Simulation summary

La2Pd2O5 in P4_2/m | r2SCAN | electronic contribution to the dielectric constant from r2SCAN 6.57
HgIn2S4 in I-4 | r2SCAN | electronic contribution to the dielectric constant from r2SCAN 6.07
CuScS2 in Pnma | r2SCAN | electronic contribution to the dielectric constant from r2SCAN 8.98
rutile TiO2 in P4_2/mnm | r2SCAN | electronic contribution to the dielectric constant from r2SCAN 7.00 [measured: electronic permittivity 7 (rutile, single crystal, direction not clearly stated)]